compound, symmetry, functional, calculated bandgap energy [eV]
CaCdLa₄Se₈, I4̄, PBE, 1.29